Simulation summary

| Crystal | Space group | System | Theory | Remark | Result | experimental value |
|---|---|---|---|---|---|---|
| 2H-silicon carbide | P6$_3$mc | - | DD-r²SCANH | - | calculated energy band gap 3.5 eV | band gap 3.2 eV (2H) |
| Ti$_3$Ru$_3$P$_2$S | P$\bar{6}$ | - | r²SCAN+rVV10 | - | formation energy -1.0 eV per atom | - |
| Pt3SnO8 | P21/c | - | r²SCANh | - | formation energy -0.9 eV per atom | - |
| Ge$_2$VO$_6$ | P4$_2$/mnm | temperature: 300 | Boltzmann equation in r²SCAN+U | without scattering by spins | average lattice thermal conductivity at 300 K (r2SCAN+U) 27.0 W m⁻¹ K⁻¹; smallest principal value of the lattice thermal conductivity tensor at 300 K from the Boltzmann transport equation with r²SCAN+U 23.91 W m⁻¹ K⁻¹; r2SCAN+U Boltzmann-transport phonon thermal conductivity anisotropy factor (highest/lowest direction) at T = 300 K 1.38 | - |
| PdO2 | Fd-3m | - | HSE06 hybrid DFT | - | calculated minimum direct band gap 3.20 eV; calculated band gap in the presence of spin-orbit coupling 3.20 eV | - |
| NdCrBeB$_3$ | Cmmm | - | r2SCAN meta-GGA | - | bulk modulus 150 GPa | - |
| KCu$_2$SiS$_2$F$_3$ | P$\bar{4}$ | - | HSE06 hybrid DFT | - | calculated minimum direct band gap 2.44 eV; calculated density 2.56 g/cm3; energy relative to competing phases 82 meV per atom | - |
| LiY$_3$C | Pm$\bar{3}$m | - | r2SCAN meta-GGA | - | calculated energy band gap 0.0 eV | - |